An O atom (neighbours Ga at 1.81 Å (which has 4 O), Zn at 1.88 Å (4 O), Zn at 1.95 Å (4 O)) in amorphous InGaZnO4 with a low mass density of 5.53 g cm⁻³ (quenched sample no. 6, free of defects, convolved with a 1 eV broadening function, energies calibrated on the observed peak of ZnO) was studied in r2SCAN with half a core hole (remark: not checked against measurements; a learned potential made the glass), where its O K-edge XAS cross section at the maximum of the sole peak equals 1.22 Mb. An O atom (neighbours Ga at 1.89 Å (which has 4 O), Ga at 2.02 Å (5 O), In at 2.19 Å (7 O), In at 2.23 Å (6 O)) in non-crystalline In-Ga oxide of metal composition In:Ga = 2:1 (quenched sample no. 2, free of defects, convolved with a 1 eV broadening function, energies calibrated on the observed peak of ZnO) was studied in r2SCAN with half a core hole (remark: not checked against measurements; a learned potential made the glass), where its X-ray absorption cross-section σ at O K-edge peak 1 of 4 equals 0.98 Mb, its peak absorption cross section at the oxygen K edge (2nd peak out of 4) equals 0.94 Mb, its absolute height of the 3rd of 4 oxygen K-edge absorption peaks equals 1.15 Mb and its photoabsorption cross-section σ at O K-edge peak 4 of 4 equals 0.43 Mb. Within r2SCAN with half a core hole, an O atom (neighbours Ga at 1.81 Å (which has 4 O), Ga at 1.87 Å (6 O), Ga at 1.93 Å (5 O)) in non-crystalline In-Ga oxide of metal composition In:Ga = 1:2 (quenched sample no. 2, free of defects, convolved with a 1 eV broadening function, energies calibrated on the observed peak of ZnO) (remark: not checked against measurements; a learned potential made the glass) is found to have a X-ray absorption cross-section σ at O K-edge peak 1 of 4 of 1.16 Mb, a peak absorption cross section at the oxygen K edge (2nd peak out of 4) of 0.99 Mb, an absolute height of the 3rd of 4 oxygen K-edge absorption peaks of 0.89 Mb and a photoabsorption cross-section σ at O K-edge peak 4 of 4 of 0.75 Mb. An O atom (neighbours Zn at 2.00 Å (which has 4 O), Zn at 2.03 Å (4 O), In at 2.18 Å (6 O), In at 2.40 Å (6 O)) in amorphous In-Ga-Zn oxide (In:Ga:Zn = 5:1:6) (defect-free, quenched sample 6, 1 eV broadening, energy scale calibrated to ZnO's measured peak) was studied in LAK with a full core hole on r2SCAN geometries (remark: not checked against measurements; a learned potential made the glass), where its X-ray absorption cross-section σ at O K-edge peak 1 of 3 equals 1.27 Mb, its peak absorption cross section at the oxygen K edge (2nd peak out of 3) equals 0.71 Mb and its absolute height of the 3rd of 3 oxygen K-edge absorption peaks equals 0.36 Mb. Within LAK with a full core hole on r2SCAN geometries, the mean spectrum of 8 random O atoms in non-crystalline In-Ga oxide of metal composition In:Ga = 1:5 (quenched sample no. 2, free of defects, convolved with a 1 eV broadening function, energies calibrated on the observed peak of ZnO) (remark: not checked against measurements; a learned potential made the glass) is found to have a X-ray absorption cross-section σ at O K-edge peak 1 of 2 of 1.15 Mb and a peak absorption cross section at the oxygen K edge (2nd peak out of 2) of 0.75 Mb. Within LAK with a full core hole on r2SCAN geometries, an O atom (neighbours Ga at 1.89 Å (which has 4 O), Zn at 2.02 Å (4 O), Zn at 2.04 Å (4 O), In at 2.13 Å (5 O); 2.64 Å from the defect) at an O vacancy (charge +2; the missing O was bonded to 2 In and 2 Ga; nearest metals Ga at 2.2 Å, In at 2.4 Å, In at 2.5 Å, Ga at 3.0 Å and Ga at 3.3 Å) in a-In–Ga–Zn–O with cation ratio In:Ga:Zn = 2:3:1 (broadening = 1 eV, energy calibrated to expt. ZnO peak) (remark: not checked against measurements; a learned potential made the glass) is found to have a X-ray absorption cross-section σ at O K-edge peak 1 of 2 of 1.29 Mb and a peak absorption cross section at the oxygen K edge (2nd peak out of 2) of 0.37 Mb. An O atom (neighbours Zn at 1.88 Å (which has 4 O), Zn at 1.98 Å (4 O), Zn at 2.12 Å (4 O), In at 2.30 Å (6 O)) in non-crystalline In-Zn oxide of metal composition In:Zn = 1:5 (quenched sample no. 3, free of defects, convolved with a 1 eV broadening function, energies calibrated on the observed peak of ZnO) was studied in r2SCAN with a full core hole (remark: not checked against measurements; a learned potential made the glass), where its X-ray absorption cross-section σ at O K-edge peak 1 of 4 equals 0.89 Mb, its peak absorption cross section at the oxygen K edge (2nd peak out of 4) equals 0.81 Mb, its absolute height of the 3rd of 4 oxygen K-edge absorption peaks equals 0.52 Mb and its photoabsorption cross-section σ at O K-edge peak 4 of 4 equals 0.46 Mb. Within r2SCAN with a full core hole, an O atom (neighbours In at 2.11 Å (which has 5 O), In at 2.14 Å (5 O), In at 2.25 Å (5 O), In at 2.55 Å (5 O); 2.35 Å from the defect) at an O vacancy (charge +2; the missing O was bonded to 3 In; nearest metals In at 2.2 Å, In at 2.3 Å, In at 2.4 Å, Ga at 3.6 Å and Ga at 3.8 Å) in non-crystalline In-Ga oxide of metal composition In:Ga = 3:1 (broadening = 1 eV, energy calibrated to expt. ZnO peak) (remark: not checked against measurements; a learned potential made the glass; includes a lasting rearrangement of the glass) is found to have a X-ray absorption cross-section σ at O K-edge peak 1 of 2 of 1.46 Mb and a peak absorption cross section at the oxygen K edge (2nd peak out of 2) of 0.46 Mb. An O atom (neighbours Ga at 1.83 Å (which has 4 O), Zn at 1.92 Å (4 O), Zn at 2.03 Å (4 O), Zn at 2.14 Å (3 O); 2.46 Å from the defect) at an O vacancy (charge 0; the missing O was bonded to 1 Ga and 2 Zn; nearest metals Zn at 1.6 Å, Zn at 1.6 Å, Ga at 2.4 Å, Zn at 2.7 Å and Zn at 2.8 Å) in non-crystalline Ga-Zn oxide of metal composition Ga:Zn = 1:5 (broadening = 1 eV, energy calibrated to expt. ZnO peak) was studied in LAK with a full core hole on r2SCAN geometries (remark: not checked against measurements; a learned potential made the glass), where its O K-edge XAS cross section at the maximum of the sole peak equals 1.16 Mb. An O atom (neighbours Ga at 1.82 Å (which has 4 O), Ga at 1.85 Å (4 O), In at 2.30 Å (4 O); 3.62 Å from the defect) at an O vacancy (charge 0; the missing O was bonded to 1 In and 3 Ga; nearest metals Ga at 1.4 Å, In at 2.0 Å, Ga at 2.3 Å, Ga at 2.6 Å and Ga at 3.5 Å) in a-In–Ga–Zn–O with cation ratio In:Ga:Zn = 1:2:1 (broadening = 1 eV, energy calibrated to expt. ZnO peak) was studied in r2SCAN with a full core hole (remark: not checked against measurements; a learned potential made the glass), where its X-ray absorption cross-section σ at O K-edge peak 1 of 3 equals 0.84 Mb, its peak absorption cross section at the oxygen K edge (2nd peak out of 3) equals 0.93 Mb and its absolute height of the 3rd of 3 oxygen K-edge absorption peaks equals 0.71 Mb. An O atom (neighbours In at 2.23 Å (which has 6 O), In at 2.23 Å (6 O), In at 2.23 Å (6 O)) in a-In–Ga–Zn–O with cation ratio In:Ga:Zn = 4:1:1 (quenched sample no. 7, free of defects, convolved with a 1 eV broadening function, energies calibrated on the observed peak of ZnO) was studied in r2SCAN with a full core hole (remark: not checked against measurements; a learned potential made the glass), where its X-ray absorption cross-section σ at O K-edge peak 1 of 3 equals 0.99 Mb, its peak absorption cross section at the oxygen K edge (2nd peak out of 3) equals 0.81 Mb and its absolute height of the 3rd of 3 oxygen K-edge absorption peaks equals 0.67 Mb. Within LAK with a full core hole on r2SCAN geometries, an O atom (neighbours Ga at 2.01 Å (which has 5 O), In at 2.12 Å (5 O), In at 2.16 Å (5 O), In at 2.32 Å (5 O); 2.4 Å from the defect) at an O vacancy (charge +2; the missing O was bonded to 1 In and 2 Ga; nearest metals Ga at 1.9 Å, Ga at 2.1 Å, In at 2.4 Å, In at 3.4 Å and In at 3.6 Å) in non-crystalline In-Ga oxide of metal composition In:Ga = 1:1 (broadening = 1 eV, energy calibrated to expt. ZnO peak) (remark: not checked against measurements; a learned potential made the glass) is found to have a X-ray absorption cross-section σ at O K-edge peak 1 of 3 of 1.34 Mb, a peak absorption cross section at the oxygen K edge (2nd peak out of 3) of 0.83 Mb and an absolute height of the 3rd of 3 oxygen K-edge absorption peaks of 0.42 Mb. An O atom (neighbours Ga at 1.86 Å (which has 4 O), Zn at 1.95 Å (4 O), Zn at 1.97 Å (4 O), Zn at 2.20 Å (4 O)) in non-crystalline Ga-Zn oxide of metal composition Ga:Zn = 1:2 (quenched sample no. 2, free of defects, convolved with a 1 eV broadening function, energies calibrated on the observed peak of ZnO) was studied in r2SCAN with half a core hole (remark: not checked against measurements; a learned potential made the glass), where its X-ray absorption cross-section σ at O K-edge peak 1 of 3 equals 1.09 Mb, its peak absorption cross section at the oxygen K edge (2nd peak out of 3) equals 1.14 Mb and its absolute height of the 3rd of 3 oxygen K-edge absorption peaks equals 0.75 Mb. Within LAK with a full core hole on r2SCAN geometries, an O atom (neighbours Zn at 1.89 Å (which has 3 O), Zn at 1.91 Å (3 O), Zn at 1.95 Å (4 O), Zn at 2.13 Å (4 O); 2.73 Å from the defect) at an O vacancy (charge +2; the missing O was bonded to 1 Ga and 2 Zn; nearest metals Ga at 2.3 Å, Zn at 2.4 Å, Zn at 2.9 Å, Ga at 2.9 Å and Ga at 3.1 Å) in non-crystalline Ga-Zn oxide of metal composition Ga:Zn = 1:1 (broadening = 1 eV, energy calibrated to expt. ZnO peak) (remark: not checked against measurements; a learned potential made the glass) is found to have a X-ray absorption cross-section σ at O K-edge peak 1 of 2 of 0.79 Mb and a peak absorption cross section at the oxygen K edge (2nd peak out of 2) of 0.97 Mb. Within r2SCAN with half a core hole, an O atom (neighbours Ga at 1.81 Å (which has 4 O), Zn at 2.06 Å (5 O), In at 2.23 Å (6 O), In at 2.31 Å (6 O); 2.72 Å from the defect) at an O vacancy (charge +2; the missing O was bonded to 1 In, 2 Ga and 1 Zn; nearest metals Zn at 2.4 Å, Ga at 2.5 Å, In at 2.8 Å, Ga at 2.9 Å and Ga at 3.5 Å) in a-In–Ga–Zn–O with cation ratio In:Ga:Zn = 3:2:1 (broadening = 1 eV, energy calibrated to expt. ZnO peak) (remark: not checked against measurements; a learned potential made the glass) is found to have a X-ray absorption cross-section σ at O K-edge peak 1 of 3 of 1.19 Mb, a peak absorption cross section at the oxygen K edge (2nd peak out of 3) of 1.00 Mb and an absolute height of the 3rd of 3 oxygen K-edge absorption peaks of 0.76 Mb. An O atom (neighbours Zn at 1.91 Å (which has 4 O), Ga at 1.91 Å (4 O), Zn at 1.96 Å (4 O), In at 2.26 Å (6 O); 2.78 Å from the defect) at an O vacancy (charge 0; the missing O was bonded to 2 In and 1 Zn; nearest metals In at 2.0 Å, Zn at 2.3 Å, In at 2.6 Å, Zn at 2.6 Å and In at 3.0 Å) in a-In–Ga–Zn–O with cation ratio In:Ga:Zn = 2:1:3 (broadening = 1 eV, energy calibrated to expt. ZnO peak) was studied in r2SCAN with half a core hole (remark: not checked against measurements; a learned potential made the glass; it may ionize in a larger cell), where its X-ray absorption cross-section σ at O K-edge peak 1 of 4 equals 0.91 Mb, its peak absorption cross section at the oxygen K edge (2nd peak out of 4) equals 1.18 Mb, its absolute height of the 3rd of 4 oxygen K-edge absorption peaks equals 1.06 Mb and its photoabsorption cross-section σ at O K-edge peak 4 of 4 equals 0.50 Mb.